Computed values

## tetragonal NbCrN2 (niobium chromium nitride) in P4/mmm
r²SCAN results
magnetic moment: 0.64 Bohr magnetons per atom

## monoclinic NiNbO4 (nickel niobium oxide) in P2/c
GGA-PBEsol results
magnetic moment: 0.17 Bohr magnetons per atom

## orthorhombic AlO6Sb2Ti in Pmm2
WC results
magnetic moment: 0.07 Bohr magnetons per atom

## RuCo3Si4 in R3, -1% biaxial strain in the (0001) plane
r2SCAN+rVV10 results
magnetic moment: 0.15 Bohr magnetons per atom

## Ni, ferromagnetic
LDA results
magnetic moment: 0.64 Bohr magnetons per atom
experiment: Ni (fcc, Fm-3m): saturation moment per atom = 0.604 μB (0 K)

## tetragonal MnCoRh6 intermetallic in P4/mmm, at the lattice parameters of MnCoPt6
revTPSS results
magnetic moment: 0.89 Bohr magnetons per atom

## NiMnSb in I-4m2, on the lattice of CuMnSb
vdW-DF-cx results
magnetic moment: 0.00 Bohr magnetons per atom
experiment: unstrained NiMnSb (C1b, F-43m): saturation moment per atom = 1.28 μB

## Cr6Ni16Si7 G phase
GGA-PBE results
magnetic moment: 0.00 Bohr magnetons per atom